Within PBEsol, ordered Ba$_{0.5}$Sr$_{1.5}$Si$_3$ (Amm2) (remark: doubtful: the cell and its end members may not have kept one structure) is found to have an energy of mixing from Sr2Si3 and Ba2Si3 in the Cmcm structure of -0.399 meV/atom.